| crystal | space group | system | theory | result |
|---|---|---|---|---|
| Ta2Sn2S7Se | P3m1, no. 156 | at 0.5 GPa | r2SCAN+D3(BJ) | lattice parameter along the a axis 3.524 angstrom; c-axis lattice parameter 23.66 angstrom; mass density 5.891 g/cm³; average distance from each atom to its closest neighbor 2.521 angstrom; minimum first-shell distance around Ta 2.485 angstrom; d_max from Ta to its first coordination shell 2.605 angstrom |
| ordered AlSb0.8As0.2 | R-3m, no. 166 | - | r²SCAN | density of electronic states g(E) within roughly 0.2 eV on either side of the Fermi level 0.415 states/eV per atom |